Calculated properties

Formula, Space group, System, Theory, Remark, Result
Sc2MnGe2, P4/mbm, "(100) surface, 13.0 Å film", DFT (PBEsol), not the ground state, average DOS within approximately ±0.2 eV of the Fermi level 0.921 states/eV per atom; DOS spin polarization near EF -34.40 %; maximum site-projected spin moment 3.302 μ_B
Mg2ZrO4, C2/m, "(010) surface, 6.6 Å film", DFT (PBEsol), -, ionisation energy 5.27 eV
NbWSi3C5, P3m1, "Ta substituting for Nb, 1 in 4", r2SCAN meta-GGA, -, average DOS within approximately ±0.4 eV of the Fermi level 0.278 states/eV per atom
cesium potassium rubidium telluride Cs2KRbTe6, No. 8, -, PET-OMAD-S (machine-learned potential), -, arithmetic mean of the Voigt and Reuss shear moduli 8.16 GPa; Young's modulus E in the Hill approximation 20.96 GPa; maximum zone-centre vibrational frequency of the computational cell 155.5 cm^-1; formation energy referenced to the Cmc21 phases of CsRbTe3 and CsKTe3 0.460 meV per atom; νH 0.284; vL (polycrystal) 2.384 km s⁻¹
L12 PtFe3, No. 221, "sodium at the iron position (NaFe), substituted fraction x = 1/24", HISS, "doubtful: the cells may differ in a second way, such as a distortion that only some of them made, so their differences needn't come from the stated change", average DOS within approximately ±0.4 eV of the Fermi level 0.304 states/eV per atom; DOS spin polarization near EF -45.27 %; total spin moment ms of the cell 74.83 μ_B; maximum site-projected spin moment 3.441 μ_B
Y-Zn compound Y5Zn, No. 123, "(110) face, film 10.0 angstroms in thickness", DFT (PBEsol), -, calculated Eg 0.00 eV
KLiCu2Cl4, I222, "(100) surface, 12.7 Å film", DFT (PBEsol), -, calculated Eg^dir 2.438 eV
NbHf4CN4, No. 160, -, r2SCAN+SOC, -, average DOS within approximately ±0.4 eV of the Fermi level 0.315 states/eV per atom
B2TeSeS2, No. 2, -, DFT-LDA, -, atomic volume 22.3 Å^3/atom
PdPtSe4, P21/c, -, DFT-LDA, -, average DOS within approximately ±0.4 eV of the Fermi level 0.580 states/eV per atom
Ta-Ru-Cu-Pt compound TaRuCu2Pt2, No. 44, -, HSE06 hybrid DFT, doubtful: it includes the strain energy of another functional's geometry, formation energy referenced to the F-43m phases of TaRuCu4 and TaRuPt4 -78.4 meV per atom
strontium lead tin oxide Sr2PbSnO6, No. 14, "(010) face, film 8.8 angstroms in thickness", r2SCAN meta-GGA, -, calculated Eg^dir 1.281 eV
SrMgAg, P4/nmm, "(100) surface, 4.5 Å film", HSE06 hybrid DFT, doubtful, vacuum work function 2.52 eV
beta-MoMgO4, No. 12, "tellurium at the molybdenum position (TeMo) (site 1 of 2), substituted fraction x = 1/4", r2SCAN meta-GGA, -, median ħω of optical transitions 8.101 eV
hafnium titanium antimonide HfTi2Sb, No. 63, -, r2SCAN+D3(BJ)-ATM, -, average DOS within approximately ±0.2 eV of the Fermi level 0.716 states/eV per atom
indium gallium aluminum nitride InGaAl2N4, No. 156, "neutral aluminum antisite on the gallium site (AlGa) (site 1 of 2), 48-atom cell, chemical potentials of the pure elements", N12, doubtful: it includes the strain energy of another functional's geometry, defect formation enthalpy ΔHf -1.46 eV
La-Y-Cu compound La4YCu5, No. 123, "(110) face, film 7.5 angstroms in thickness", r2SCAN+SOC, "doubtful: the cells may differ in a second way, such as a distortion that only some of them made, so their differences needn't come from the stated change", vacuum work function 2.93 eV
strontium calcium zinc silicide SrCaZn2Si2, No. 164, "(11-20) face, film 10.5 angstroms in thickness", HISS, -, ionisation energy 3.76 eV
Ca-Cu-Cd compound Ca5Cu2Cd, No. 69, "lanthanum at the calcium position (LaCa) (9-fold site), substituted fraction x = 1/20", HSE06 hybrid DFT, doubtful: it includes the strain energy of another functional's geometry, ΔE_sub 0.07 eV
Ca-Pt-Cu-Ga compound CaPtCuGa2, No. 119, "(100) face, film 6.2 angstroms in thickness", r2SCAN+SOC, -, calculated Eg 0.00 eV
thallium manganese tin chloride Tl2MnSnCl6, No. 148, "(11-20) face, film 14.8 angstroms in thickness", r2SCAN meta-GGA, not the ground state, conduction band minimum below the vacuum level 3.28 eV
Ni-Al compound NiAl7, No. 225, -, MS-PBEl, -, average DOS within approximately ±0.4 eV of the Fermi level 0.408 states/eV per atom
Au-Cu-Sn compound Au2CuSn3, No. 63, -, r2SCAN meta-GGA, -, ΔHf -0.07 eV/atom
zirconium titanium niobium nitride ZrTi2Nb2N5, No. 107, -, PET-OMAD-S (machine-learned potential), -, lowest q = 0 optical phonon frequency ν_opt (minus sign if imaginary) 93.44 cm^-1
gallium telluride Ga2Te5, No. 87, "sulfur at the gallium position (SGa), substituted fraction x = 1/8", r2SCAN meta-GGA, -, total spin moment ms of the cell 0.999 μ_B; maximum site-projected spin moment 0.177 μ_B
Sr2NbO4, I4/mmm, "(100) surface, 10.0 Å film", r2SCAN meta-GGA, -, surface energy γ 1.08 J/m2
Hf-Mo-Pd compound Hf2MoPd, No. 123, -, r2SCAN meta-GGA, -, ΔHf -0.46 eV/atom
L12 InPt3, -, "bismuth at the indium position (BiIn), substituted fraction x = 1/8", HSE06 hybrid DFT, -, average DOS within approximately ±0.4 eV of the Fermi level 0.519 states/eV per atom
La-Pd-Ag compound La3Pd2Ag, No. 167, "(11-20) face, film 11.5 angstroms in thickness", DFT (PBEsol), -, vacuum work function 2.60 eV
trigonal Na3InCl6, P-31c, "(0001) surface, 6.2 Å film", r2SCAN+D4, -, surface energy γ 0.23 J/m2
Sr2Sb2Te(101) slab, No. 139, film 12.5 angstroms in thickness, r2SCAN+SOC, -, ionisation energy 2.63 eV
Mg-Pt-Zn compound Mg3Pt4Zn, No. 139, "neutral magnesium antisite on the zinc site (MgZn), 32-atom cell, chemical potentials of the pure elements", DFT (PBEsol), -, defect formation enthalpy ΔHf -0.42 eV